Ni$_{4}$Rh$_{5}$ in I4/mmm, No. 139, (001) slab, film 3.6 angstroms in thickness by PBEsol+DMFT → largest lasting moment of a d shell in the paramagnet 0.461 μB, largest instantaneous moment of a d shell 1.293 μB, mass enhancement of the quasiparticles 1.869
SnCo, (10$\bar{1}$0)-oriented film, thickness ≈ 10 Å, Si substituted for the outermost Sn by PBEsol+DMFT → largest lasting moment of a d shell in the paramagnet 0.395 μB, largest instantaneous moment of a d shell 1.408 μB, mass enhancement of the quasiparticles 1.869